We ran DFT (r2SCAN) on Hf2Ge (space group I4/mcm) (-1% biaxial strain in the (001) plane) and found that its lattice constant a is 6.541 Å, its lattice constant c is 5.304 Å, its density is 12.57 g/cm³, its mean distance to the nearest neighbour is 2.755 Å, its shortest distance from Hf to its first shell of neighbours is 2.806 Å and its longest distance from Hf to its first shell of neighbours is 3.498 Å. Measurements on unstrained Hf2Ge (CuAl2 type, I4/mcm) find a = 6.58, c = 5.37 Å.